Compound, Theory, Remark, ΔH_298K for the reaction [eV]
reaction 6 AlH3(N(CH3)3)(g) + RhF6(g) → Rh(s) + 6 AlF(g) + 6 N(CH3)3(g) + 9 H2(g), ωB97M(2) with measured sublimation enthalpies, the same calculation in ωB97M-V missed its lab check, -8.61